CuLiS(11-20) surface (P6₃/mmc), 9.7 Å thick layer; B3LYP; calculated band gap: 3.79 eV [expt.: CuLiS (phase not stated): optical gap 2.5 eV (assuming forbidden direct transition, sputtered film, optical transmission and reflection)]
zinc-blende aluminum arsenide(110) surface (F-43m), 14.2 Å thick layer; DFT-PBEsol; ionization potential: 5.35 eV [expt.: AlAs (F-43m): ionisation energy 6 eV]
LaRhGe3 (Fmm2), neutral Ge-on-Rh antisite, under +1.2% of biaxial strain in the (110) plane (on the ordered crystal's own axes), 25-atom cell; DFT-PBEsol; density of states within about 0.4 eV of the Fermi level: 0.352 states/eV per atom
ScAlO₃ (scandium aluminate) (R32), neutral aluminum vacancy defect, 40 atoms/cell; WC; net spin moment of the cell: 3 μB; largest spin moment on one atom: 0.573 μB
Cd₂Te₃Zn(100) surface (I-4m2), 9.1 Å thick layer; DFT-PBE; mean distance to the nearest neighbour: 2.725 Å; distance between the film's outermost nuclei: 7.389 Å; shortest distance between two atoms: 2.624 Å
NbS₃Se₃W₂ (Cm); PBE+D3(BJ); lattice constant a: 12.29 Å; lattice constant b: 3.277 Å; lattice constant c: 9.840 Å; density: 7.767 g/cm³; mean distance to the nearest neighbour: 2.452 Å; β of the conventional cell: 121.1 °
CdPbSeTe(11-20) surface (P3m1), 4.6 Å thick layer; DFT-PBE; surface energy: 0.14 J/m2
Al₈Cu₂PtRu (C222), neutral aluminum vacancy defect (next to 11 Al, 2 Cu, 1 Pt and 1 Ru), 36-atom cell, chemical potentials of the pure elements; rSCAN (remark: doubtful: it includes the strain energy of another functional's geometry); formation energy: 1.47 eV
Ta₂O₅ (tantalum pentoxide) (Cmmm), (010)-oriented surface, 13.0 Å thick layer; DFT-r2SCAN; electron affinity: 4.49 eV [expt.: Ta2O5 (phase not stated): electron affinity 3.3 eV]
TiNbRu2 (Fm-3m), neutral Ti-on-Ru antisite, 32-atom cell, from the pure elements; DFT-PBEsol; formation energy: -0.27 eV
CdO₃Zn₂ (P3m1), gallium at the cadmium position (site 2 of 2), 1-in-6 replacement; revPBE+D3(BJ); calculated gap between filled and empty levels: 0.000 eV
CoTe (cobalt(II) telluride) (P6₃/mmc); DFT-PBEsol; density of states within about 0.2 eV of the Fermi level: 0.798 states/eV per atom; mean Fermi velocity: 3.902 10⁵ m/s